## vacancy-compensated Sc-doped Pca2₁ HfO2, Sc on 6.25% of cation sites and vacancies on 1.56% of O sites, (111) film, 0% epitaxial strain, one Hf30Sc2O63 SQS supercell
DFT-LDA results
remark: not checked against measurements
lattice constant a: 5.171 Å
lattice constant b: 4.973 Å
lattice constant c: 5.017 Å

## wurtzite AlN with Zn on 4.17% of the cation sites and O on 4.17% of the anion sites, cell and ions relaxed to zero stress, single Al46Zn2N46O2 SQS cell
r2SCAN+rVV10 results
remark: not checked against measurements
lattice constant a: 3.108 Å
lattice constant c: 4.983 Å

## vacancy-compensated Mn-doped Pca2₁ HfO2, Mn on 3.12% of cation sites and vacancies on 1.56% of O sites, cell and ions relaxed to zero stress, single Hf31MnO63 SQS cell
r²SCAN results
remark: not checked against measurements
lattice constant a: 5.242 Å
lattice constant b: 5.028 Å
lattice constant c: 5.072 Å

## perovskite CaTiO3 with 1 Ti replaced by Ta and 1 O by N in a supercell of 8 formula units, stress-free P1 cell, most stable ordering found, pseudocubic frame with a ≤ b ≤ c
r2SCAN+rVV10 results
remark: not checked against measurements
lattice constant a: 3.814 Å
lattice constant b: 3.823 Å
lattice constant c: 3.846 Å
volume per formula unit: 56.05 Å³
mean bond angle at the anions that join octahedra: 153.7 degrees
largest deviation of a cell angle from 90°: 1.0 degrees

## Lu2Pt (Pnma), axes b < a < c
r²SCAN results
lattice constant a: 6.956 Å
lattice constant b: 4.657 Å
lattice constant c: 8.558 Å

## Li+Zr co-substituted rocksalt GaN (cation-site fractions: 2.08% Li, 4.17% Zr), cell and ions relaxed to zero stress, single Ga45Zr2LiN48 SQS cell
r²SCAN results
remark: not checked against measurements
lattice constant a: 4.243 Å

## vacancy-compensated In-doped Pca2₁ ZrO2, In on 6.25% of cation sites and vacancies on 1.56% of O sites, cell and ions relaxed to zero stress, single Zr30In2O63 SQS cell
GGA-PBEsol results
remark: not checked against measurements
lattice constant a: 5.257 Å
lattice constant b: 5.060 Å
lattice constant c: 5.089 Å

## rock salt Al0.75Sc0.25N with La on 2.08% of the cation sites, stress-free, one quasi-random Al35Sc12LaN48 cell
GGA-PBEsol results
remark: not checked against measurements
lattice constant a: 4.209 Å